{"formula": "polar orthorhombic (Pca21) Hf0.5Zr0.5O2 with K on 6.25% of the cation sites and compensating vacancies on 4.69% of the O sites", "case": "stress-free, one quasi-random Hf15Zr15K2O61 cell", "xc": "r²SCAN+rVV10", "remark": "a more distorted form of the stress-free polar phase is lower", "average effective coordination number of K": 6.3, "average length of bonds to K [angstrom]": 2.600, "average effective coordination number of Hf": 6.6, "average length of bonds to Hf [angstrom]": 2.124, "average effective coordination number of Zr": 6.3, "average length of bonds to Zr [angstrom]": 2.131}